compound  space group  system  functional  result
ZrSeTe  P3m1  +1.2% biaxial strain in the (0001) plane  r²SCAN+rVV10  lattice constant a 3.925 Å; lattice constant c 19.42 Å; density 5.725 g/cm³; mean distance to the nearest neighbour 2.796 Å; shortest distance from Te to its first shell of neighbours 2.895 Å; longest distance from Te to its first shell of neighbours 2.921 Å
monoclinic Al2PtSr  P21/m  -  DFT-HSE06  energy of formation -0.90 eV/atom